Calculated properties

We ran DFT-r2SCAN on RhGa2Ge (space group Cmcm) and found that its optical reflectivity R at 450 nm is 57 %, its optical reflectivity R at 550 nm is 55 %, its optical reflectivity R at 633 nm is 60 % and its optical reflectivity R at 650 nm is 61 %.